Relaxed structures from a DFT study of CH3 adsorbed on Al/Rh-terminated RhAl(110) precovered with 5.9 Cl per nm²

They can include metastable forms and reference structures, such as a clean host or a free molecule. Learned potentials proposed many of the starting structures, and made any amorphous part.

A slab (Al32CCl6H3Rh32), relaxed in rev-vdW-DF2 with the first 32 atoms held:
74
Lattice="10.3569 0 0 -3.4523 9.7646 0 0 0 22.5" pbc="T T F"
Rh 0.863 1.221 6
Al 3.452 1.221 6
Rh 6.042 1.221 6
Al 8.631 1.221 6
Al 0 3.662 6
Rh 2.589 3.662 6
Al 5.178 3.662 6
Rh 7.768 3.662 6
Rh -0.863 6.103 6
Al 1.726 6.103 6
Rh 4.315 6.103 6
Al 6.905 6.103 6
Al -1.726 8.544 6
Rh 0.863 8.544 6
Al 3.452 8.544 6
Rh 6.042 8.544 6
Al 0 0 8.114
Rh 2.589 0 8.114
Al 5.178 0 8.114
Rh 7.768 0 8.114
Rh -0.863 2.441 8.114
Al 1.726 2.441 8.114
Rh 4.315 2.441 8.114
Al 6.905 2.441 8.114
Al -1.726 4.882 8.114
Rh 0.863 4.882 8.114
Al 3.452 4.882 8.114
Rh 6.042 4.882 8.114
Rh -2.589 7.324 8.114
Al 0 7.324 8.114
Rh 2.589 7.324 8.114
Al 5.179 7.324 8.114
Rh 0.844 1.229 10.197
Al 3.452 1.22 10.185
Rh 6.04 1.222 10.22
Al 8.62 1.237 10.219
Al -0.005 3.68 10.223
Rh 2.585 3.674 10.204
Rh 7.746 3.671 10.183
Rh -0.873 6.12 10.21
Al 1.733 6.111 10.243
Rh 4.324 6.096 10.224
Al -1.737 8.547 10.222
Rh 0.873 8.53 10.191
Al 3.462 8.541 10.239
Rh 6.027 8.538 10.206
Al 5.163 3.656 10.255
Al 6.894 6.118 10.26
Rh 7.823 0.038 12.215
Rh 2.557 0.051 12.15
Rh 4.209 2.417 12.207
Rh 9.407 2.542 12.195
Rh 0.776 4.966 12.222
Rh 2.527 7.411 12.244
Rh 6.015 4.886 12.325
Rh 7.69 7.431 12.27
Al -0.009 0.049 12.432
Al 1.668 2.489 12.391
Al 8.571 4.927 12.369
Al 1.732 9.751 12.408
Al 6.819 2.52 12.489
Al 3.464 4.863 12.471
Al 5.176 7.306 12.544
Al -0.019 7.353 12.506
Cl 4.035 0.768 14.271
Cl 0.348 1.648 14.278
Cl 2.11 4.566 14.348
Cl 7.302 1.342 14.385
Cl -1.335 7.213 14.423
Cl 3.87 7.46 14.425
C 6.178 4.748 14.504
H 5.306 4.206 14.893
H 7.086 4.239 14.854
H 6.178 5.771 14.899

A slab (Al32CCl6H3Rh32), relaxed in rev-vdW-DF2 with the first 32 atoms held:
74
Lattice="10.3569 0 0 -3.4523 9.7646 0 0 0 22.5" pbc="T T F"
Rh 0.863 1.221 6
Al 3.452 1.221 6
Rh 6.042 1.221 6
Al 8.631 1.221 6
Al 0 3.662 6
Rh 2.589 3.662 6
Al 5.178 3.662 6
Rh 7.768 3.662 6
Rh -0.863 6.103 6
Al 1.726 6.103 6
Rh 4.315 6.103 6
Al 6.905 6.103 6
Al -1.726 8.544 6
Rh 0.863 8.544 6
Al 3.452 8.544 6
Rh 6.042 8.544 6
Al 0 0 8.114
Rh 2.589 0 8.114
Al 5.178 0 8.114
Rh 7.768 0 8.114
Rh -0.863 2.441 8.114
Al 1.726 2.441 8.114
Rh 4.315 2.441 8.114
Al 6.905 2.441 8.114
Al -1.726 4.882 8.114
Rh 0.863 4.882 8.114
Al 3.452 4.882 8.114
Rh 6.042 4.882 8.114
Rh -2.589 7.324 8.114
Al 0 7.324 8.114
Rh 2.589 7.324 8.114
Al 5.179 7.324 8.114
Rh 0.86 1.246 10.172
Al 3.45 1.22 10.231
Al 8.604 1.218 10.239
Al -0.002 3.656 10.228
Rh 2.589 3.664 10.223
Al 5.157 3.678 10.245
Rh 7.764 3.673 10.211
Rh -0.858 6.104 10.194
Al 1.719 6.093 10.242
Rh 4.302 6.106 10.208
Al 6.9 6.11 10.199
Rh 0.861 8.546 10.219
Al -1.723 8.55 10.196
Rh 6.016 8.56 10.164
Rh 6.062 1.201 10.252
Al 3.437 8.54 10.278
Rh 2.476 0.035 12.206
Rh 9.48 2.38 12.214
Rh 4.212 2.458 12.248
Rh 0.74 4.896 12.23
Rh 6.006 5.01 12.225
Rh 7.708 7.391 12.151
Al 10.341 0.013 12.268
Al 6.769 2.549 12.309
Rh 2.461 7.335 12.264
Al 8.622 4.902 12.411
Al 5.133 7.383 12.372
Rh 4.3 9.708 12.366
Al 1.706 2.442 12.503
Al 3.478 4.875 12.504
Al -0.017 7.304 12.465
Al 1.698 9.731 12.481
Cl 7.877 1.974 14.196
C 4.988 8.65 14.232
Cl 7.398 5.216 14.344
Cl -0.969 8.171 14.349
Cl 4.652 1.173 14.392
Cl 0.967 3.393 14.425
Cl 2.998 6.069 14.413
H 5.281 7.593 14.447
H 5.823 9.244 14.636
H 4.082 8.811 14.828

A slab (Al32CCl6H3Rh32), relaxed in rev-vdW-DF2 with the first 32 atoms held:
74
Lattice="10.3569 0 0 -3.4523 9.7646 0 0 0 22.5" pbc="T T F"
Rh 0.863 1.221 6
Al 3.452 1.221 6
Rh 6.042 1.221 6
Al 8.631 1.221 6
Al 0 3.662 6
Rh 2.589 3.662 6
Al 5.178 3.662 6
Rh 7.768 3.662 6
Rh -0.863 6.103 6
Al 1.726 6.103 6
Rh 4.315 6.103 6
Al 6.905 6.103 6
Al -1.726 8.544 6
Rh 0.863 8.544 6
Al 3.452 8.544 6
Rh 6.042 8.544 6
Al 0 0 8.114
Rh 2.589 0 8.114
Al 5.178 0 8.114
Rh 7.768 0 8.114
Rh -0.863 2.441 8.114
Al 1.726 2.441 8.114
Rh 4.315 2.441 8.114
Al 6.905 2.441 8.114
Al -1.726 4.882 8.114
Rh 0.863 4.882 8.114
Al 3.452 4.882 8.114
Rh 6.042 4.882 8.114
Rh -2.589 7.324 8.114
Al 0 7.324 8.114
Rh 2.589 7.324 8.114
Al 5.179 7.324 8.114
Rh 0.844 1.231 10.234
Al 3.446 1.23 10.2
Rh 6.036 1.225 10.187
Al 8.63 1.231 10.198
Rh 2.581 3.669 10.217
Al 5.174 3.671 10.227
Rh 7.752 3.674 10.175
Rh -0.861 6.103 10.217
Rh 4.313 6.107 10.22
Al 6.907 6.117 10.248
Al -1.722 8.54 10.233
Rh 0.846 8.54 10.189
Al 3.446 8.544 10.219
Rh 6.056 8.525 10.204
Al -0.014 3.667 10.258
Al 1.726 6.112 10.254
Rh 7.74 0.054 12.137
Rh 2.65 0.019 12.199
Rh 4.243 2.501 12.173
Rh 9.358 2.46 12.248
Rh 2.517 7.437 12.245
Rh 6.027 4.913 12.301
Rh 0.793 4.957 12.258
Rh 7.715 7.404 12.263
Al 5.174 0.048 12.427
Al 6.831 2.491 12.415
Al 8.593 4.881 12.386
Al 6.903 9.749 12.419
Al 1.647 2.505 12.457
Al 3.45 4.903 12.487
Al 5.186 7.309 12.5
Al -0.014 7.356 12.556
Cl 9.305 0.903 14.279
Cl 2.151 1.255 14.333
Cl 5.565 1.574 14.313
Cl 2.122 4.725 14.4
Cl -1.359 7.155 14.447
Cl 3.931 7.609 14.391
C 6.171 4.889 14.483
H 6.994 4.257 14.846
H 5.227 4.493 14.878
H 6.328 5.908 14.854

A slab (Al32CCl6H3Rh32), relaxed in rev-vdW-DF2 with the first 32 atoms held:
74
Lattice="10.3569 0 0 -3.4523 9.7646 0 0 0 22.5" pbc="T T F"
Rh 0.863 1.221 6
Al 3.452 1.221 6
Rh 6.042 1.221 6
Al 8.631 1.221 6
Al 0 3.662 6
Rh 2.589 3.662 6
Al 5.178 3.662 6
Rh 7.768 3.662 6
Rh -0.863 6.103 6
Al 1.726 6.103 6
Rh 4.315 6.103 6
Al 6.905 6.103 6
Al -1.726 8.544 6
Rh 0.863 8.544 6
Al 3.452 8.544 6
Rh 6.042 8.544 6
Al 0 0 8.114
Rh 2.589 0 8.114
Al 5.178 0 8.114
Rh 7.768 0 8.114
Rh -0.863 2.441 8.114
Al 1.726 2.441 8.114
Rh 4.315 2.441 8.114
Al 6.905 2.441 8.114
Al -1.726 4.882 8.114
Rh 0.863 4.882 8.114
Al 3.452 4.882 8.114
Rh 6.042 4.882 8.114
Rh -2.589 7.324 8.114
Al 0 7.324 8.114
Rh 2.589 7.324 8.114
Al 5.179 7.324 8.114
Rh 0.845 1.236 10.219
Al 3.454 1.205 10.22
Rh 6.054 1.208 10.198
Al 8.625 1.23 10.25
Al 0.001 3.666 10.209
Rh 2.602 3.656 10.191
Al 5.168 3.658 10.226
Rh 7.757 3.678 10.191
Rh -0.856 6.114 10.191
Al 1.718 6.109 10.219
Rh 4.316 6.11 10.218
Al -1.743 8.531 10.233
Al 3.458 8.538 10.226
Rh 6.073 8.528 10.238
Rh 0.849 8.559 10.2
Al 6.899 6.093 10.261
Rh 7.691 0.01 12.242
Rh 4.242 2.436 12.206
Rh 0.83 4.877 12.189
Rh 2.59 7.292 12.202
Rh -0.871 9.693 12.201
Rh 9.452 2.554 12.253
Rh 6.024 4.785 12.263
Rh 7.718 7.236 12.31
Al 10.268 0.061 12.38
Al 1.758 2.426 12.38
Al 6.921 2.414 12.374
Al 3.413 4.883 12.44
Al 8.593 4.932 12.405
Al -0.01 7.334 12.429
Al 5.173 7.309 12.478
Al 1.703 9.763 12.472
Cl 0.62 3.135 14.289
C 8.104 6.115 14.255
Cl -2.302 9.6 14.297
Cl 4.872 1.229 14.406
Cl 4.608 4.897 14.415
Cl 1.138 7.111 14.409
Cl 4.712 8.515 14.407
H -1.584 5.26 14.521
H 7.138 5.904 14.726
H -1.77 6.979 14.733

A slab (Al32CCl6H3Rh32), relaxed in rev-vdW-DF2 with the first 32 atoms held:
74
Lattice="10.3569 0 0 -3.4523 9.7646 0 0 0 22.5" pbc="T T F"
Rh 0.863 1.221 6
Al 3.452 1.221 6
Rh 6.042 1.221 6
Al 8.631 1.221 6
Al 0 3.662 6
Rh 2.589 3.662 6
Al 5.178 3.662 6
Rh 7.768 3.662 6
Rh -0.863 6.103 6
Al 1.726 6.103 6
Rh 4.315 6.103 6
Al 6.905 6.103 6
Al -1.726 8.544 6
Rh 0.863 8.544 6
Al 3.452 8.544 6
Rh 6.042 8.544 6
Al 0 0 8.114
Rh 2.589 0 8.114
Al 5.178 0 8.114
Rh 7.768 0 8.114
Rh -0.863 2.441 8.114
Al 1.726 2.441 8.114
Rh 4.315 2.441 8.114
Al 6.905 2.441 8.114
Al -1.726 4.882 8.114
Rh 0.863 4.882 8.114
Al 3.452 4.882 8.114
Rh 6.042 4.882 8.114
Rh -2.589 7.324 8.114
Al 0 7.324 8.114
Rh 2.589 7.324 8.114
Al 5.179 7.324 8.114
Rh 0.864 1.228 10.222
Al 3.457 1.204 10.244
Rh 6.041 1.222 10.227
Al 8.632 1.231 10.246
Rh 2.614 3.636 10.175
Al 0.011 3.657 10.204
Al 5.188 3.656 10.241
Rh 7.753 3.656 10.201
Rh -0.845 6.093 10.205
Al 1.733 6.107 10.23
Rh 4.315 6.109 10.209
Al 6.9 6.094 10.209
Al -1.729 8.547 10.199
Rh 6.035 8.546 10.193
Rh 0.862 8.555 10.213
Al 3.458 8.554 10.252
Rh -0.846 2.512 12.207
Rh 6.121 4.845 12.24
Rh 0.874 4.861 12.192
Rh 2.67 7.281 12.238
Rh 7.714 7.343 12.151
Rh -0.845 9.67 12.218
Rh 4.325 2.426 12.31
Al 3.473 4.858 12.341
Rh 4.425 9.74 12.256
Al 1.824 2.398 12.427
Al -1.723 4.896 12.411
Al 0.033 7.283 12.44
Al 0.003 0.009 12.476
Al 5.153 0.002 12.488
Al 6.88 2.44 12.525
Al 5.186 7.318 12.547
Cl 0.743 3.293 14.283
Cl -1.378 6.367 14.299
Cl 7.576 1.322 14.418
Cl 5.368 5.929 14.42
Cl 1.857 8.373 14.386
Cl -2.186 9.764 14.402
C 4.174 2.524 14.487
H 3.513 3.329 14.832
H 3.786 1.568 14.863
H 5.177 2.698 14.893
